Calculated properties

Calculations on infinite-layer LaNiO2 with hybrid DFT (HSE06) (remark: doubtful) yield a bulk elastic modulus of 153 GPa. With DFT (r2SCAN), we obtain for MgZr2Pt4Zn [R-3m, No. 166] an atomic volume of 16.9 A^3/atom. Calculations on ordered MgTe0.2Se0.8 [Immm, No. 71] (+1% biaxial strain in the (100) plane) with mTASK yield a hole effective mass (harmonic mean over directions) of 0.461 m_e. Calculations on VS2 [Pa-3, No. 205] (spins parallel) with sX-LDA yield a largest local spin magnetic moment μ_spin of 2.679 Bohr magnetons. With DFT (PBEsol), we obtain for ψ-Au3In2 a formation enthalpy of -0.19 eV/atom. With hybrid DFT (HSE06), we obtain for Cu3AgNb4O12 [P1, No. 1] a computed Eg (direct) of 2.051 eV. With DFT (PBEsol), we obtain for CuAsTe3 [Cmc21] (remark: without LO-TO splitting) an ω_max(Γ) of 194 1/cm. With DFT (PBEsol), we obtain for NaHgN3O6 [R3, No. 146] (remark: doubtful: two programs disagree under PBEsol) a CBM effective mass of 0.36 m_e.